First-principles data

Within r²SCAN+rVV10, Co₂Ge₃Te₃ (R3̄) is found to have an energy of formation of -0.15 eV per atom. Within PBEsol, PrPd5Zn2 (I4/mmm) is found to have an energy of formation of -0.64 eV per atom.